Q: What does PBE+D3 give for SnS2 [P63/mmc]?
A: The ΔE relative to Fd-3m is 280.2 meV atom⁻¹.

Task: estimate the GGA-PBE result for magnesium gallium oxide [R3m].
Answer: ΔE relative to Fd-3m 13.63 meV atom⁻¹

Task: estimate the PBE+D3(BJ) result for β-tritin tetranitride [P63/m].
Answer: ΔE relative to Fd-3m 205.4 meV atom⁻¹

Task: estimate the MACE-MPA-0 (machine-learned potential) result for α-quartz germanium(IV) oxide [P3221].
Answer: ΔE relative to Fd-3m -104.8 meV atom⁻¹

Task: estimate the BLYP result for CdNi2O4 [I41/a] (remark: doubtful: it includes the strain energy of another functional's geometry).
Answer: ΔE relative to Fd-3m -7.96 meV atom⁻¹

Q: What does GGA-PBEsol give for willemite-II Si3N4 [I-43d]?
A: The ΔE relative to Fd-3m is 7.28 meV atom⁻¹.

Q: What does DFT-LDA give for copper thiochromite [P2/m] (remark: doubtful: it includes the strain energy of another functional's geometry)?
A: The ΔE relative to Fd-3m is 108.1 meV atom⁻¹.

Q: What does PET-OMat-S (machine-learned potential) give for trigermanium tetranitride [I-43d]?
A: The ΔE relative to Fd-3m is -50.75 meV atom⁻¹.

Q: What does PET-OMat-S (machine-learned potential) give for manganese(IV) oxide [Fm-3m]?
A: The ΔE relative to Fd-3m is 283.5 meV atom⁻¹.